{"compound": "free-standing (001) slab of monoclinic (P21/c) HfO2 with 2 cation layers", "system": "clean surface", "method": "r2SCAN+rVV10", "remark": "not checked against measurements; it may have no barrier to the lower form; only metastable", "separation of cation layers 1 and 2 (layer 1 at the face with the higher vacuum level) [angstrom]": 2.604}
{"compound": "free-standing (100) slab of monoclinic (P21/c) ZrO2 with 6 cation layers", "system": "surface oxygen replaced by fluorine (2 F per O), 1 O exchanged per side per 28 Å²", "method": "r2SCAN+rVV10", "remark": "not checked against measurements", "cation-plane spacing d(1–2), numbered from the outermost plane, mean of top and bottom [angstrom]": 2.284, "cation-plane spacing d(2–3), numbered from the outermost plane, mean of top and bottom [angstrom]": 2.804, "cation-plane spacing d(3–4), numbered from the outermost plane, mean of top and bottom [angstrom]": 2.258}
{"compound": "a free-standing (-101) film of 8 cation layers cut from monoclinic (P21/c) Hf0.5Zr0.5O2", "system": "Hf and Zr in alternate planes, with 1 × (O replaced by 2 F) on each face per 35 Å² cell", "method": "r2SCAN+rVV10", "remark": "not checked against measurements", "cation-plane spacing d(1–2), numbered from the outermost plane, mean of top and bottom [angstrom]": 1.852, "cation-plane spacing d(2–3), numbered from the outermost plane, mean of top and bottom [angstrom]": 2.050, "cation-plane spacing d(3–4), numbered from the outermost plane, mean of top and bottom [angstrom]": 1.988, "cation-plane spacing d(4–5), numbered from the outermost plane, mean of top and bottom [angstrom]": 1.975}